First-principles data

Within r2SCAN, La₄Ba₃O₉ (R3, No. 146) is found to have a modulus of elasticity in shear of 31 GPa and an E-modulus of 84 GPa.
alpha-Be₁₇Ti₂ was studied in r2SCAN, where its modulus of elasticity in shear equals 157 GPa and its E-modulus equals 337 GPa.
Within r2SCAN+U, ordered Mg₀.₅Zn₀.₅Fe₂O₄ (R3m, No. 160) is found to have a modulus of elasticity in shear of 79 GPa and an E-modulus of 207 GPa.
UN₂ (Fm3̄m, No. 225) was studied in r2SCAN, where its modulus of elasticity in shear equals 102 GPa and its E-modulus equals 272 GPa.